Computed values

Formula, Space group, Theory, Result
Y₂Sc₂C, "P-3m1, #164", DFT-r2SCAN, plasma frequency 1.17 eV; rms Fermi velocity 1.47 ×10⁵ m/s; resistivity times mean free path 64.2 ×10⁻¹⁶ Ω m²; lowest plasma frequency 0.48 eV; highest plasma frequency 1.40 eV; resistivity times mean free path along best axis 49.0 ×10⁻¹⁶ Ω m²
C40 niobium digermanide, -, DFT-r2SCAN, plasma frequency 3.44 eV; rms Fermi velocity 3.81 ×10⁵ m/s; resistivity times mean free path 17.8 ×10⁻¹⁶ Ω m²; lowest plasma frequency 3.29 eV; highest plasma frequency 3.71 eV; resistivity times mean free path along best axis 17.6 ×10⁻¹⁶ Ω m²
Ta₃GaB₂, "P6₃/mmc, #194", DFT-r2SCAN, plasma frequency 3.41 eV; rms Fermi velocity 4.88 ×10⁵ m/s; resistivity times mean free path 22.9 ×10⁻¹⁶ Ω m²; lowest plasma frequency 3.26 eV; highest plasma frequency 3.71 eV; resistivity times mean free path along best axis 18.9 ×10⁻¹⁶ Ω m²
NbNi₂Rh₆, "C2/m, #12", DFT-r2SCAN, plasma frequency 3.78 eV; rms Fermi velocity 2.56 ×10⁵ m/s; resistivity times mean free path 9.72 ×10⁻¹⁶ Ω m²; lowest plasma frequency 3.52 eV; highest plasma frequency 4.11 eV; resistivity times mean free path along best axis 8.22 ×10⁻¹⁶ Ω m²
Pd₂PtCu₅, "I4/mmm, #139", DFT-r2SCAN, plasma frequency 5.26 eV; rms Fermi velocity 6.43 ×10⁵ m/s; resistivity times mean free path 12.3 ×10⁻¹⁶ Ω m²; lowest plasma frequency 5.07 eV; highest plasma frequency 5.36 eV; resistivity times mean free path along best axis 11.7 ×10⁻¹⁶ Ω m²
Ag₇Te₃Se, "Cm, #8", r2SCAN+rVV10, plasma frequency 2.60 eV; rms Fermi velocity 3.96 ×10⁵ m/s; resistivity times mean free path 31.2 ×10⁻¹⁶ Ω m²; lowest plasma frequency 2.03 eV; highest plasma frequency 3.10 eV; resistivity times mean free path along best axis 22.8 ×10⁻¹⁶ Ω m²
ZrTa₅Nb₆, "Immm, #71", DFT-r2SCAN, plasma frequency 6.53 eV; rms Fermi velocity 4.55 ×10⁵ m/s; resistivity times mean free path 5.62 ×10⁻¹⁶ Ω m²; lowest plasma frequency 5.66 eV; highest plasma frequency 7.33 eV; resistivity times mean free path along best axis 4.47 ×10⁻¹⁶ Ω m²
Ta3Nb2Mo, P21/m, DFT-r2SCAN, plasma frequency 4.86 eV; rms Fermi velocity 3.97 ×10⁵ m/s; resistivity times mean free path 9.04 ×10⁻¹⁶ Ω m²; lowest plasma frequency 4.63 eV; highest plasma frequency 5.24 eV; resistivity times mean free path along best axis 8.11 ×10⁻¹⁶ Ω m²
MnCoPtZn, "F-43m, #216", DFT-r2SCAN, plasma frequency 4.13 eV; rms Fermi velocity 5.34 ×10⁵ m/s; resistivity times mean free path 15.7 ×10⁻¹⁶ Ω m²
Sr₃Pd₂Au₂Ge₄, "Immm, #71", DFT-r2SCAN, plasma frequency 3.76 eV; rms Fermi velocity 4.80 ×10⁵ m/s; resistivity times mean free path 18.2 ×10⁻¹⁶ Ω m²; lowest plasma frequency 2.42 eV; highest plasma frequency 4.32 eV; resistivity times mean free path along best axis 13.9 ×10⁻¹⁶ Ω m²
Sc₄Ir₃Pd, "P4/mmm, #123", DFT-r2SCAN, plasma frequency 4.42 eV; rms Fermi velocity 6.38 ×10⁵ m/s; resistivity times mean free path 17.4 ×10⁻¹⁶ Ω m²; lowest plasma frequency 3.03 eV; highest plasma frequency 6.33 eV; resistivity times mean free path along best axis 9.14 ×10⁻¹⁶ Ω m²
WIr2Zn, P4/mmm, DFT-r2SCAN, plasma frequency 6.87 eV; rms Fermi velocity 7.80 ×10⁵ m/s; resistivity times mean free path 8.53 ×10⁻¹⁶ Ω m²; lowest plasma frequency 6.33 eV; highest plasma frequency 7.12 eV; resistivity times mean free path along best axis 7.85 ×10⁻¹⁶ Ω m²
Pt3CrO8, P63mc, DFT-r2SCAN, plasma frequency 0.38 eV; rms Fermi velocity 0.81 ×10⁵ m/s; resistivity times mean free path 321 ×10⁻¹⁶ Ω m²; lowest plasma frequency 0.24 eV; highest plasma frequency 0.43 eV; resistivity times mean free path along best axis 268 ×10⁻¹⁶ Ω m²
Ta₄SiB, "P4/mcc, #124", DFT-r2SCAN, plasma frequency 3.79 eV; rms Fermi velocity 4.90 ×10⁵ m/s; resistivity times mean free path 17.3 ×10⁻¹⁶ Ω m²; lowest plasma frequency 2.99 eV; highest plasma frequency 5.02 eV; resistivity times mean free path along best axis 10.2 ×10⁻¹⁶ Ω m²
Zr₄Au₃, "I4/mmm, #139", DFT-r2SCAN, plasma frequency 3.71 eV; rms Fermi velocity 5.02 ×10⁵ m/s; resistivity times mean free path 18.3 ×10⁻¹⁶ Ω m²; lowest plasma frequency 3.00 eV; highest plasma frequency 4.01 eV; resistivity times mean free path along best axis 15.4 ×10⁻¹⁶ Ω m²
La₂Pt₆As, "C2/m, #12", DFT-r2SCAN, plasma frequency 3.29 eV; rms Fermi velocity 4.68 ×10⁵ m/s; resistivity times mean free path 22.7 ×10⁻¹⁶ Ω m²; lowest plasma frequency 2.97 eV; highest plasma frequency 3.84 eV; resistivity times mean free path along best axis 16.9 ×10⁻¹⁶ Ω m²
ScHf₂Al₃, "Imma, #74", DFT-r2SCAN, plasma frequency 4.11 eV; rms Fermi velocity 4.21 ×10⁵ m/s; resistivity times mean free path 13.3 ×10⁻¹⁶ Ω m²; lowest plasma frequency 3.76 eV; highest plasma frequency 4.31 eV; resistivity times mean free path along best axis 11.7 ×10⁻¹⁶ Ω m²
LiSr₂Ge₃, "Pnnm, #58", DFT-r2SCAN, plasma frequency 2.37 eV; rms Fermi velocity 5.50 ×10⁵ m/s; resistivity times mean free path 48.6 ×10⁻¹⁶ Ω m²; lowest plasma frequency 0.47 eV; highest plasma frequency 3.63 eV; resistivity times mean free path along best axis 20.6 ×10⁻¹⁶ Ω m²
La₃MgBi₅, "P6₃/mcm, #193", r2SCAN+rVV10, plasma frequency 2.65 eV; rms Fermi velocity 3.67 ×10⁵ m/s; resistivity times mean free path 31.0 ×10⁻¹⁶ Ω m²; lowest plasma frequency 2.41 eV; highest plasma frequency 3.07 eV; resistivity times mean free path along best axis 23.3 ×10⁻¹⁶ Ω m²
Nb2CSe2, R-3m, r2SCAN+rVV10, plasma frequency 3.21 eV; rms Fermi velocity 5.95 ×10⁵ m/s; resistivity times mean free path 29.7 ×10⁻¹⁶ Ω m²; lowest plasma frequency 1.31 eV; highest plasma frequency 3.82 eV; resistivity times mean free path along best axis 21.0 ×10⁻¹⁶ Ω m²
Y₃Rh₂IrSn₃, "P-62m, #189", DFT-r2SCAN, plasma frequency 3.13 eV; rms Fermi velocity 2.77 ×10⁵ m/s; resistivity times mean free path 16.5 ×10⁻¹⁶ Ω m²; lowest plasma frequency 2.92 eV; highest plasma frequency 3.50 eV; resistivity times mean free path along best axis 12.4 ×10⁻¹⁶ Ω m²
Mo₂SbS₂, "P2₁/m, #11", DFT-r2SCAN, plasma frequency 2.67 eV; rms Fermi velocity 3.73 ×10⁵ m/s; resistivity times mean free path 28.1 ×10⁻¹⁶ Ω m²; lowest plasma frequency 1.28 eV; highest plasma frequency 4.02 eV; resistivity times mean free path along best axis 13.4 ×10⁻¹⁶ Ω m²
MgPd₂Pt₅, "I4/mmm, #139", DFT-r2SCAN, plasma frequency 4.84 eV; rms Fermi velocity 3.95 ×10⁵ m/s; resistivity times mean free path 9.71 ×10⁻¹⁶ Ω m²; lowest plasma frequency 3.76 eV; highest plasma frequency 5.30 eV; resistivity times mean free path along best axis 8.38 ×10⁻¹⁶ Ω m²
Gd₂AuAl₆Si₄, "R-3m, #166", DFT-r2SCAN, plasma frequency 3.95 eV; rms Fermi velocity 7.01 ×10⁵ m/s; resistivity times mean free path 23.1 ×10⁻¹⁶ Ω m²; lowest plasma frequency 1.48 eV; highest plasma frequency 4.72 eV; resistivity times mean free path along best axis 16.3 ×10⁻¹⁶ Ω m²